{"compound": "free-standing (211) slab of antipolar orthorhombic (Pbca) Hf0.5Zr0.5O2 with 5 cation layers", "system": "indexed on a 10.0 × 5.2 × 5.1 Å cell, Hf and Zr in alternate planes, in-plane lattice relaxed, with areas as cut, bare", "method": "one-shot HSE06 on r2SCAN+rVV10 orbitals and geometries", "remark": "this method missed its lab check; the k-mesh can miss a band edge", "ionisation potential from the bulk valence band maximum at the higher-vacuum-level face [eV]": 8.28, "ionisation potential from the bulk valence band maximum at the lower-vacuum-level face [eV]": 8.22}